Q: What does DFT (r2SCAN) give for a Zn atom (neighbours O at 1.86, 1.91, 2.02 and 2.24 Å; nearest metal Zn at 2.73 Å; 2.26 Å from the defect) at an O vacancy (charge +1; the missing O was bonded to 2 In and 2 Zn; nearest metals In at 1.8 Å, In at 2.1 Å, Zn at 2.2 Å, Zn at 2.3 Å and Ga at 3.4 Å) in a-InGaZnO4 (low density, 5.24 g/cc) (remark: not checked against measurements; a learned potential made the glass; the isotropic part lacks core polarization; this form is never the stable one in HSE06)?
A: The a_iso(⁶⁷Zn) is -7.9 MHz, the ⁶⁷Zn hyperfine principal value (smallest in magnitude) is -5.6 MHz, the ⁶⁷Zn hyperfine principal value (intermediate in magnitude) is -7.2 MHz and the principal ⁶⁷Zn hyperfine coupling constant of largest magnitude is -10.8 MHz.